DFT results

transition-state theory on HSE06-D3(BJ)//r2SCAN+rVV10 gives the reaction Mo(CO)6 → Mo(CO)5* + CO at a full inhibitor layer of pivalic acid (bound by tBuCOOH + OH* → C5H9O2* + H2O; 2.8 per nm²) on amorphous SiO2 with 4.1 OH per nm² (1.45 nm² cell, gas at 10 Pa) (remark: not checked against measurements; one patch of a glass that a learned potential made; the slab has a lower form; with estimated vibrations) a log10 of the rate constant of the reaction from the adsorbed state in s⁻¹ (250 °C) of -8.0.
transition-state theory on HSE06-D3(BJ)//r2SCAN+rVV10 gives the reaction MoOF4 → MoOF3* + F* at a full inhibitor layer of acetic acid (bound by AcOH + NH2* → C2H3O2* + NH3; 4.3 per nm²) on amorphous Si3N4 with 4.3 NH2 and 4.3 NH per nm² (1.16 nm² cell, gas at 10 Pa) (remark: not checked against measurements; from a constrained structure, not a true saddle; its edge-sharing tetrahedra may be unusually reactive; one patch of a glass that a learned potential made; the slab has a lower form; the true top may be higher; with estimated vibrations) a log10 of the rate constant of the reaction from the adsorbed state in s⁻¹ (400 °C) of 2.5.